DFT results

With r2SCAN meta-GGA, we obtain for orthorhombic Nb2Au3 (Immm, #71) a density of states within about 0.2 eV of the Fermi level of 0.653 states/eV per atom.
Calculations on monoclinic Rb2AgInBr4 (P2/m, #10) with r²SCAN+rVV10+SOC (remark: doubtful) yield an electron effective mass of 0.73 m_e.
Calculations on AlBNP (Pmm2) with HISS yield a theoretical band gap of 0.0 eV.
Calculations on rhombohedral TiSi5C6 (R3, #146) with DFT (PBEsol) yield a lowest optical phonon at the zone centre (negative if imaginary) of 201.6 cm⁻¹, a mean electronic relative permittivity of 9.171, a long-wavelength refractive index (mean over directions) of 3.028 and a birefringence (extraordinary less ordinary index) of 0.091.
With PET-MAD-S 1.6 (machine-learned potential), we obtain for trigonal CdSb2 (P-3m1, #164) a formation energy of 0.0 eV/atom.
With DFT-LDA, we obtain for YTi2Mn3 (P4/mmm) (remark: doubtful) a density of states within about 0.2 eV of the Fermi level of 1.327 states/eV per atom, a spin polarisation near the Fermi level of -38.54 % and a largest spin moment on one atom of 2.330 μB.
With r2SCAN meta-GGA, we obtain for trigonal Sc2GaAl3P6 (P31m, #157) a density of 2.641 g/cm³, a mean distance to the nearest neighbour of 2.395 Å, a lattice constant a of 6.912 Å, a lattice constant c of 6.481 Å and a mean distance from Sc to its 4 nearest neighbours of 2.539 Å.
Calculations on tetragonal Ga4SbAsBi2 (I-4, #82) with HSE06 hybrid DFT yield a formation energy of -0.2 eV/atom.
Calculations on CrAu3 (Pm-3m) with MACE-MPA-0 (machine-learned potential) yield a volume of 18 Å³/atom.
With DFT (PBEsol), we obtain for tetragonal HfPtAgCu (I-4m2, #119) a density of 14.41 g/cm³, a mean distance to the nearest neighbour of 2.805 Å, a lattice constant a of 3.991 Å, a lattice constant c of 7.884 Å and a mean distance from the Ag site to its 12 nearest neighbours of 2.810 Å.
With DFT (PBEsol), we obtain for tetragonal LaHgPO (P4/nmm, #129) (remark: doubtful: the gap is so narrow that the bands may be inverted) a hole mass (harmonic mean over directions) of 0.290 m_e.
Calculations on ScGe2TaO6 (Amm2) with DFT-LDA yield a formation energy of -2.6 eV/atom.
Calculations on Bi2ScO4F (C2/m) with r²SCAN+D3(BJ)-ATM yield an electron effective mass of 0.43 m_e.
When Ti2CGe (P63/mmc) is measured, the band gap is 0 eV (a metal, no gap). Calculations on Ti2CGe (R3m) with HSE12 yield a theoretical band gap of 0.0 eV.
Calculations on monoclinic KInS (P21/m, #11) ((001) biaxial strain, ε = +3%) with OFR2 yield a volume of 30 Å³/atom.
With r2SCAN meta-GGA, we obtain for tetragonal BaRh2Sn2 (I4/mmm, #139) a density of 7.933 g/cm³, a mean distance to the nearest neighbour of 2.805 Å, a lattice constant a of 4.485 Å, a lattice constant c of 12.09 Å and a mean distance from the Rh site to its 4 nearest neighbours of 2.608 Å.